Formula  Case  Theory  Remark  Electronic adsorption energy ΔE_ads, exothermic negative [eV]
bis(hexafluoroacetylacetonato)copper adsorbed on α-cristobalite SiO2(101) with 4.9 single silanols per nm²  coverage 0.61 × 10¹⁴ cm⁻², molecular state  RPBE-D3//r2SCAN+rVV10  the same calculation in r2SCAN+rVV10 missed its lab check  -0.87